crystal, symmetry, functional, result
La2Y5Sc2, P-1, r²SCAN, stiffness matrix element C11 64.8 GPa; stiffness matrix element C12 15.1 GPa; stiffness matrix element C13 19.6 GPa; stiffness matrix element C22 71.1 GPa; stiffness matrix element C23 18.4 GPa; stiffness matrix element C33 72.2 GPa
monoclinic Ca3Au4Zn7, C2/m, r²SCAN, stiffness matrix element C46 -4.9 GPa
orthorhombic MgInTiS4, Imma, r²SCAN, stiffness matrix element C44 38.9 GPa; stiffness matrix element C55 37.2 GPa; stiffness matrix element C66 10.9 GPa
Ti3SnC, Cmcm, r²SCAN, stiffness matrix element C11 277 GPa; stiffness matrix element C12 87.4 GPa; stiffness matrix element C13 83.8 GPa; stiffness matrix element C22 167 GPa; stiffness matrix element C23 107 GPa; stiffness matrix element C33 296 GPa
monoclinic K2SnP2O7, P2_1/c, r²SCAN, stiffness matrix element C46 2.8 GPa
orthorhombic Mg3Pd4Au, Pmmm, r²SCAN, stiffness matrix element C44 55.4 GPa; stiffness matrix element C55 71.6 GPa; stiffness matrix element C66 77.6 GPa
tetragonal Ca2Cu6Ge5, I4/mmm, r²SCAN, stiffness matrix element C11 162 GPa; stiffness matrix element C12 43.6 GPa; stiffness matrix element C13 66.7 GPa; stiffness matrix element C33 165 GPa; stiffness matrix element C44 31.6 GPa; stiffness matrix element C66 26.8 GPa
monoclinic Sc3ZnGa3, C2/m, r²SCAN, stiffness matrix element C11 163 GPa; stiffness matrix element C12 54.9 GPa; stiffness matrix element C13 45.3 GPa; stiffness matrix element C22 151 GPa; stiffness matrix element C23 58.7 GPa; stiffness matrix element C33 152 GPa
tetragonal Co4RhAl5, P4/mmm, r²SCAN, stiffness matrix element C11 300 GPa; stiffness matrix element C12 133 GPa; stiffness matrix element C13 120 GPa; stiffness matrix element C33 363 GPa; stiffness matrix element C44 147 GPa; stiffness matrix element C66 154 GPa
trigonal silver cobalticyanide, P-31m, r²SCAN, stiffness matrix element C11 24.8 GPa; stiffness matrix element C12 11.4 GPa; stiffness matrix element C13 43.3 GPa; stiffness matrix element C33 133 GPa; stiffness matrix element C44 23.1 GPa; stiffness matrix element C15 -9.9 GPa
monoclinic Hf6C5N, C2/m, r²SCAN, stiffness matrix element C44 209 GPa; stiffness matrix element C55 208 GPa; stiffness matrix element C66 204 GPa; stiffness matrix element C15 -6.0 GPa; stiffness matrix element C25 6.4 GPa; stiffness matrix element C35 0.2 GPa
triclinic Ba(O2)F3, P-1, r2SCAN+rVV10, stiffness matrix element C11 60.7 GPa; stiffness matrix element C12 22.5 GPa; stiffness matrix element C13 10.9 GPa; stiffness matrix element C22 41.3 GPa; stiffness matrix element C23 10.7 GPa; stiffness matrix element C33 23.5 GPa
orthorhombic Nb4SiC2, Cmcm, r²SCAN, stiffness matrix element C44 100 GPa; stiffness matrix element C55 161 GPa; stiffness matrix element C66 183 GPa
monoclinic NaZn(BH4)3, P2_1/c, r²SCAN, stiffness matrix element C44 2.7 GPa; stiffness matrix element C55 6.6 GPa; stiffness matrix element C66 1.6 GPa; stiffness matrix element C15 0.2 GPa; stiffness matrix element C25 -0.8 GPa; stiffness matrix element C35 -3.9 GPa
triclinic Cu4Au3Al2, P-1, r²SCAN, stiffness matrix element C11 223 GPa; stiffness matrix element C12 140 GPa; stiffness matrix element C13 90.0 GPa; stiffness matrix element C22 194 GPa; stiffness matrix element C23 133 GPa; stiffness matrix element C33 222 GPa
Cu3In3SiSe8, P-4, r2SCAN+rVV10, stiffness matrix element C11 73.9 GPa; stiffness matrix element C12 39.3 GPa; stiffness matrix element C13 46.6 GPa; stiffness matrix element C33 71.0 GPa; stiffness matrix element C44 33.6 GPa; stiffness matrix element C66 26.9 GPa
YMg11Pt, C2/m, r²SCAN, stiffness matrix element C44 44.3 GPa; stiffness matrix element C55 32.9 GPa; stiffness matrix element C66 23.9 GPa; stiffness matrix element C15 1.7 GPa; stiffness matrix element C25 -4.5 GPa; stiffness matrix element C35 -2.5 GPa
orthorhombic SrCu2O3, Cmmm, r²SCAN, stiffness matrix element C11 292 GPa; stiffness matrix element C12 144 GPa; stiffness matrix element C13 31.8 GPa; stiffness matrix element C22 305 GPa; stiffness matrix element C23 42.3 GPa; stiffness matrix element C33 111 GPa
monoclinic VSbTe4, C2/m, r2SCAN+rVV10, stiffness matrix element C44 27.6 GPa; stiffness matrix element C55 13.7 GPa; stiffness matrix element C66 4.9 GPa; stiffness matrix element C15 -4.2 GPa; stiffness matrix element C25 -2.5 GPa; stiffness matrix element C35 -7.0 GPa
Zr2AgGa3, Cm, r²SCAN, stiffness matrix element C44 89.5 GPa; stiffness matrix element C55 58.5 GPa; stiffness matrix element C66 73.7 GPa; stiffness matrix element C15 1.9 GPa; stiffness matrix element C25 8.1 GPa; stiffness matrix element C35 -5.5 GPa
cubic Rh2CrGa, Fm-3m, r²SCAN, stiffness matrix element C11 215 GPa; stiffness matrix element C12 203 GPa; stiffness matrix element C44 128 GPa
orthorhombic VCoRhIr, Pmmm, r²SCAN, stiffness matrix element C44 222 GPa; stiffness matrix element C55 184 GPa; stiffness matrix element C66 188 GPa
monoclinic La8CoIr2, C2/m, r²SCAN, stiffness matrix element C44 11.5 GPa; stiffness matrix element C55 17.6 GPa; stiffness matrix element C66 18.2 GPa; stiffness matrix element C15 -1.4 GPa; stiffness matrix element C25 4.1 GPa; stiffness matrix element C35 -2.0 GPa
ScNb2Zn6, P6/mmm, r²SCAN, stiffness matrix element C11 243 GPa; stiffness matrix element C12 68.3 GPa; stiffness matrix element C13 73.4 GPa; stiffness matrix element C33 212 GPa; stiffness matrix element C44 83.8 GPa